## Co15Ge2Si3 (Immm, no. 71)
r²SCAN results
ρ: 8.49 g/cm³
energy relative to competing phases: 15 meV atom⁻¹
E_coh: 4.78 eV atom⁻¹
electronic density of states at the Fermi level N(EF): 0.62 per eV per atom

## strontium lanthanum copper sulfide SrLaCuS3 (Pnma, no. 62)
r²SCAN results
ρ: 4.79 g/cm³
energy relative to competing phases: 14 meV atom⁻¹
E_coh: 5.05 eV atom⁻¹

## BeCdSi2As4 (I-4, no. 82)
r2SCAN+rVV10 results
ρ: 4.68 g/cm³
energy relative to competing phases: 42 meV atom⁻¹
E_coh: 3.59 eV atom⁻¹

## AlBO3 (C2/c)
r²SCAN results
ρ: 3.81 g/cm³
E_coh: 6.57 eV atom⁻¹

## Ta3SiB4 (Pmmm, no. 47)
PBEsol results
ρ: 12.16 g/cm³
energy relative to competing phases: 147 meV atom⁻¹
electronic density of states at the Fermi level N(EF): 0.40 per eV per atom

## Ca-Rh-In compound CaRh5In4 (C2/m, no. 12)
PBEsol results
ρ: 10.16 g/cm³
energy relative to competing phases: -7 meV atom⁻¹
electronic density of states at the Fermi level N(EF): 0.19 per eV per atom

## CaY4AgSiBi (Fmmm, no. 69)
PBEsol results
ρ: 5.93 g/cm³
energy relative to competing phases: 46 meV atom⁻¹
electronic density of states at the Fermi level N(EF): 0.56 per eV per atom

## Cu-Ti-Al compound Cu2TiAl (Fm-3m, no. 225)
r²SCAN results
ρ: 6.27 g/cm³
energy relative to competing phases: -21 meV atom⁻¹
E_coh: 4.35 eV atom⁻¹
electronic density of states at the Fermi level N(EF): 0.40 per eV per atom

## Sc-Tc compound ScTc (Pm-3m, no. 221)
r²SCAN results
ρ: 7.02 g/cm³
E_coh: 5.17 eV atom⁻¹
electronic density of states at the Fermi level N(EF): 1.325 per eV per atom

## Pd-Zn compound Pd3Zn10 (I-42m, no. 121)
r²SCAN results
ρ: 8.74 g/cm³
energy relative to competing phases: 27 meV atom⁻¹
E_coh: 2.41 eV atom⁻¹
electronic density of states at the Fermi level N(EF): 0.25 per eV per atom

## Sn3GeO6 (R3)
r²SCAN results
ρ: 5.27 g/cm³
energy relative to competing phases: 57 meV atom⁻¹
E_coh: 4.70 eV atom⁻¹

## wurtzite AlSb
r2SCAN+rVV10 results
ρ: 4.23 g/cm³
energy relative to competing phases: 7 meV atom⁻¹
E_coh: 3.50 eV atom⁻¹
lab value: AlSb (F-43m): density 4.26 g/cm³ (300 K); AlSb (ZnS type, F-43m): cohesive energy 160 kcal/mol (atomization enthalpy at 298 K, thermochemical cycle)

## LaTa2O6 (C2/m)
r2SCAN+rVV10 results
ρ: 7.83 g/cm³
energy relative to competing phases: 100 meV atom⁻¹
E_coh: 7.49 eV atom⁻¹
electronic density of states at the Fermi level N(EF): 0.06 per eV per atom

## lithium manganese palladium sulfide LiMnPd14S16 (Cm, no. 8)
r²SCAN results
ρ: 6.12 g/cm³
energy relative to competing phases: 31 meV atom⁻¹
E_coh: 3.94 eV atom⁻¹

## Ra3Ge4Se (I4/mcm, no. 140), NSP calculation
r²SCAN results
ρ: 6.40 g/cm³
E_coh: 3.79 eV atom⁻¹

## rubidium lithium niobium oxide RbLiNb2O4 (P-3m1, no. 164)
r²SCAN results
ρ: 6.17 g/cm³
energy relative to competing phases: 87 meV atom⁻¹
E_coh: 5.69 eV atom⁻¹

## BaCd4Al12TeSe8S12 (Fmm2)
r²SCAN results
ρ: 3.57 g/cm³
energy relative to competing phases: 37 meV atom⁻¹
E_coh: 3.93 eV atom⁻¹

## sodium magnesium cadmium hydride Na4Mg3CdH12 (P21/c, no. 14)
r²SCAN results
ρ: 2.13 g/cm³
energy relative to competing phases: 31 meV atom⁻¹
E_coh: 2.15 eV atom⁻¹

## cerium silicide CeSi (I41/amd, no. 141)
r²SCAN results
ρ: 5.73 g/cm³
E_coh: 5.05 eV atom⁻¹
electronic density of states at the Fermi level N(EF): 0.508 per eV per atom
lab value: CeSi (Pnma): density 5.67 g/cm³ (X-ray density)

## CaSiP2 (P41212, no. 92)
r²SCAN results
ρ: 2.56 g/cm³
energy relative to competing phases: 14 meV atom⁻¹
E_coh: 4.20 eV atom⁻¹

## TiSi2P2SeS (Pnma)
r²SCAN results
ρ: 3.00 g/cm³
energy relative to competing phases: 12 meV atom⁻¹
E_coh: 4.45 eV atom⁻¹
electronic density of states at the Fermi level N(EF): 0.03 per eV per atom

## K3CuGeSi3 (Pmn21, no. 31)
r²SCAN results
ρ: 2.47 g/cm³
energy relative to competing phases: 0 meV atom⁻¹
E_coh: 3.20 eV atom⁻¹

## Ni8PdPt3Ir4O32 (Pmmm)
r²SCAN results
ρ: 8.32 g/cm³
energy relative to competing phases: 33 meV atom⁻¹
E_coh: 4.53 eV atom⁻¹
electronic density of states at the Fermi level N(EF): 0.31 per eV per atom

## Ni-Ir-Zn-Ga compound Ni6IrZn3Ga2 (P-3m1, no. 164)
r²SCAN results
ρ: 10.12 g/cm³
energy relative to competing phases: 106 meV atom⁻¹
E_coh: 3.96 eV atom⁻¹
electronic density of states at the Fermi level N(EF): 0.51 per eV per atom